crystal  symmetry  case  theory  remark  OH adsorption energy using the revised PBE functional of Hammer, Hansen and Nørskov [eV]  OOH adsorption energy using the revised PBE functional of Hammer, Hansen and Nørskov [eV]  RPBE adsorption energy difference (OH minus OOH) [eV]
monoclinic Ba2Pt2In  C2/c  (11-1) surface plane  RPBE  relaxed again to a volume 8% larger than its try's  -1.66  1.36  -3.02